Simulation summary

When gaseous Ir(hfac)(CO)2 (name: dicarbonyl(hexafluoroacetylacetonato)iridium) is calculated with ωB97X-D3(BJ), the Ir–O distance (center to ligand) is 2.053 Å, the Ir–C distance (center to ligand) is 1.851 Å, the θ(C–Ir–C) is 90 °, the smallest carbon–iridium–oxygen angle is 91 °, the maximum C-Ir-O angle is 179 ° and the θ(O–Ir–O) is 88 °.
We ran ωB97X-D3(BJ) on the product complex of the gas-phase ligand exchange Ir(hfac)(CO)2 + AlH3 → IrH(CO)2 + AlH2(hfac) (singlet; hfac: hexafluoroacetylacetonate) and found that its Ir-O bond length (bond that breaks during the reaction) is 3.36 Å, its Mayer bond order of the reaction's scissile Ir–O bond is 0.00, its Al-H bond length (bond that breaks during the reaction) is 2.11 Å, its Mayer bond order of the reaction's scissile Al–H bond is 0.24, its Ir-H bond distance (bond that forms during the reaction) is 1.66 Å and its MBO(Ir–H) for the bond formed during the reaction is 0.65.
We ran ωB97X-D3(BJ) on gaseous IrO2Br⁻ (doublet, anion of: bromodioxoiridium) and found that its Ir–O distance (center to ligand) is 1.725 Å, its Ir–Br interatomic distance is 2.402 Å, its angle between the Ir–Br and Ir–O bonds is 116 ° and its θ(O–Ir–O) is 127 °.
When gaseous Ir(acac)(CO)2⁻ (doublet, anion of: (acetylacetonato)dicarbonyliridium) is calculated with ωB97X-D3(BJ), the Ir–O distance (center to ligand) is 2.019 Å, the Ir–C distance (center to ligand) is 1.835 Å, the θ(C–Ir–C) is 91 °, the smallest carbon–iridium–oxygen angle is 89 °, the maximum C-Ir-O angle is 180 ° and the θ(O–Ir–O) is 90 °.
We ran ωB97X-D3(BJ) on the protonolysis reaction IrH(CO)4(g) + CH3OH(g) → Ir(CH3O)(CO)4(g) + H2(g) and found that its d(Ir–O) of the new bond in the first product is 2.03 Å, its first-product Mayer bond order for the newly created Ir–O bond is 0.64, its charge on Ir in the first product from Hirshfeld population analysis is 0.10 e, its newly formed H–H bond length in the second product is 0.76 Å and its Mayer bond order of the new H-H bond in the second product is 1.00.
When gaseous IrO2I (name: iododioxoiridium) is calculated with ωB97X-D3(BJ), the Ir–O distance (center to ligand) is 1.667 Å, the Ir–I interatomic distance is 2.519 Å, the angle between the Ir–I and Ir–O bonds is 109 ° and the θ(O–Ir–O) is 142 °.
When the protonolysis reaction Ir(CH2CHCH2)(CO)3(g) + HCOOH(g) → Ir(HCOO)(CO)3(g) + CH3CHCH2(g) is calculated with ωB97X-D3(BJ), the d(Ir–O) of the new bond in the first product is 2.04 Å, the first-product Mayer bond order for the newly created Ir–O bond is 0.55, the charge on Ir in the first product from Hirshfeld population analysis is 0.06 e, the newly formed H–C bond distance in product 2 is 1.10 Å and the BO_Mayer(H–C) of the new bond in product 2 is 0.96.
When gaseous IrOI⁺ (doublet, cation of: iodooxoiridium) is calculated with ωB97X-D3(BJ) (remark: a ground state's spin is unsure), the Ir–O interatomic distance is 1.646 Å, the Ir–I interatomic distance is 2.410 Å and the angle between the Ir–I and Ir–O bonds is 124 °.
When the ligand-exchange reaction Ir(acac)(CO)2 + SiH2Cl2 → IrH(CO)2 + SiHCl2OC(CH3)(CHC(CH3)(O)) in the gas phase (acac: acetylacetonate) is calculated with ωB97X-D3(BJ), the bond length r(Ir–O) (reactant 1, reacting bond) is 2.04 Å, the Mayer's bond order for the reacting iridium-oxygen bond in the first-listed reactant is 0.94, the Ir partial charge in the first reactant (Hirshfeld scheme) is 0.09 e, the separation between the Si and H atoms of the second reactant's reacting bond is 1.47 Å, the MBO of the reacting Si–H bond in reactant 2 is 0.94 and the Hirshfeld charge on Si in the second reactant is 0.35 e.
We ran ωB97X-D3(BJ) on the transition state of the gas-phase ligand exchange Ir(acac)(CO)2 + Si2H6 → IrH(CO)2 + CH3C(O)CHC(CH3)OSiH2SiH3 (singlet path, step 2 of 2; acac: acetylacetonate) and found that its Ir-O bond length (bond that breaks during the reaction) is 2.19 Å, its Mayer bond order of the reaction's scissile Ir–O bond is 0.34, its Si-H bond length (bond that breaks during the reaction) is 2.91 Å, its Mayer bond order of the reaction's scissile Si–H bond is 0.00, its Ir-H bond distance (bond that forms during the reaction) is 1.63 Å and its MBO(Ir–H) for the bond formed during the reaction is 0.84.
When the reactant complex of the gas-phase ligand exchange Ir(acac)(cod) + AlH3 → IrH(cod) + AlH2(acac) (singlet; acac: acetylacetonate, cod: 1,5-cyclooctadiene) is calculated with ωB97X-D3(BJ), the Ir-O bond length (bond that breaks during the reaction) is 2.03 Å, the Mayer bond order of the reaction's scissile Ir–O bond is 1.00, the Al-H bond length (bond that breaks during the reaction) is 1.60 Å, the Mayer bond order of the reaction's scissile Al–H bond is 0.91, the Ir-H bond distance (bond that forms during the reaction) is 3.17 Å and the MBO(Ir–H) for the bond formed during the reaction is 0.03.
We ran ωB97X-D3(BJ) on gaseous Ir(OAc)2 (name: bis(acetato)iridium) and found that its Ir–O distance (center to ligand) is 2.051 Å, its minimum bond angle θ(O–Ir–O) is 63 ° and its widest O–Ir–O angle is 180 °.